First-principles data

| Formula | Symmetry | System | Method | Remark | Result |
|---|---|---|---|---|---|
| intermetallic MgIr2Sn2 | P-3m1, No. 164 | (10-10)-oriented surface, 11.6 Å film | TM | doubtful: it includes the strain energy of another functional's geometry | surface energy 1.84 J/m2 |
| MgFe6Ge4 | R-3m | (10-11) surface, 8.4 Å film | DFT-r2SCAN | doubtful | work function 3.79 eV |